Computed values

| crystal | symmetry | functional | remark | result |
|---|---|---|---|---|
| Ac3MoN5 | I4/mcm | hybrid DFT (HSE06) | - | calculated direct gap Eg^dir 1.53 eV; calculated band gap with SOC 1.34 eV; calculated min. direct gap (incl. SOC) 1.41 eV |
| LaAuTeS | Pbcm | r2SCAN+rVV10 | - | calculated direct gap Eg^dir 0.99 eV; calculated band gap with SOC 0.75 eV |
| Na2TlFeF6 | R3 | hybrid DFT (HSE06) | - | calculated direct gap Eg^dir 4.18 eV; calculated band gap with SOC 4.15 eV |
| CrBa₂F₆ | #64 | hybrid DFT (HSE06) | - | calculated direct gap Eg^dir 4.18 eV |
| Cs3MnF5 | I4/mcm | r2SCAN+U | - | calculated direct gap Eg^dir 4.38 eV |
| Cu₂CsF₅ | #14 | r2SCAN+U | - | calculated direct gap Eg^dir 2.86 eV |
| Cs4TeO5 | I4 | DFT (r2SCAN) | - | calculated direct gap Eg^dir 2.44 eV; calculated band gap with SOC 2.44 eV |
| RuSeS | P213 | DFT (r2SCAN) | - | calculated direct gap Eg^dir 1.02 eV |
| Sr₂GeSe₃ | #15 | r2SCAN+rVV10 | - | calculated direct gap Eg^dir 2.53 eV |
| Ac₃LiB₂O₈ | #164 | hybrid DFT (HSE06) | - | calculated direct gap Eg^dir 6.10 eV; calculated band gap with SOC 5.82 eV; calculated min. direct gap (incl. SOC) 5.90 eV |
| Sm₃K₉Si₁₂O₃₂F₂ | #2 | DFT (r2SCAN) | 4f levels left out | calculated direct gap Eg^dir 5.28 eV |
| HgFr₄Sb₂ | #166 | hybrid DFT (HSE06) | - | calculated direct gap Eg^dir 1.30 eV; calculated band gap with SOC 0.99 eV; calculated min. direct gap (incl. SOC) 1.08 eV |
| Cr₃Ag₈O₁₂I₂ | #176 | hybrid DFT (HSE06) | - | calculated direct gap Eg^dir 2.48 eV; calculated band gap with SOC 2.44 eV; calculated min. direct gap (incl. SOC) 2.44 eV |
| MnK₂P₂O₇ | #14 | hybrid DFT (HSE06) | - | calculated direct gap Eg^dir 5.78 eV |
| ScMoO4Br | C2/m | hybrid DFT (HSE06) | - | calculated direct gap Eg^dir 3.66 eV; calculated band gap with SOC 3.44 eV |
| SnBa₃As₄ | #62 | hybrid DFT (HSE06) | - | calculated direct gap Eg^dir 1.21 eV; calculated band gap with SOC 1.06 eV; calculated min. direct gap (incl. SOC) 1.18 eV |